Calculated properties

When gaseous AlMe2(nBu)⁻ (doublet, anion of: butyldimethylaluminium) is calculated with ωB97X-D3(BJ) (remark: the ion is at best metastable), the shortest center-to-ligand Al-C distance is 2.013 Å, the maximum Al–C distance (central atom to ligand) is 2.019 Å, the smallest C–Al–C valence angle is 110 deg and the ∠(C–Al–C)_max is 111 deg. We ran ωB97X-D3(BJ) on gaseous AlMe2(nBu)⁺ (doublet, cation of: butyldimethylaluminium) and found that its shortest center-to-ligand Al-C distance is 1.924 Å, its maximum Al–C distance (central atom to ligand) is 2.258 Å, its smallest C–Al–C valence angle is 107 deg and its ∠(C–Al–C)_max is 140 deg. When gaseous Al(CH2CHCH2)(CH3)2 is calculated with PBE0-D3(BJ), the closest aluminum-carbon contact between central atom and ligand is 1.956 Å, the d_max(Al-C), central Al to ligand C is 2.456 Å, the q(Al) from IAO population analysis, central atom is 1.10 e and the q(Al) from Bader analysis, central atom is 2.29 e. When gaseous AlMe(iPr)⁻ (singlet, anion of: isopropyl(methyl)aluminium) is calculated with ωB97X-D3(BJ), the shortest center-to-ligand Al-C distance is 2.050 Å, the maximum Al–C distance (central atom to ligand) is 2.066 Å and the θ_C-Al-C is 98 deg.